First-principles data

Formula, Space group, Case, Functional, Result
SrAg2Te2, I4/mmm, "neutral vacancy on the silver sublattice, cell size N_atoms = 25", r2SCAN+D3(BJ), theoretical widest band gap in the vicinity of the Fermi level 1.118 eV; theoretical energy gap between occupied and unoccupied states 0.000 eV
Cr2InCl6 (11-20), P-31m, film thickness 9.3 Å, r2SCAN meta-GGA, magnetic moment per atom 0.78 μ_B/atom
Ca2MgSe3 (100), Immm, film thickness 6.1 Å, PET-OMat-S+D3(BJ) (machine-learned potential), E_surf 1.11 J/m^2
Mg5ZnO6, P-4m2, -, HSE06 hybrid DFT, theoretical energy gap 4.02 eV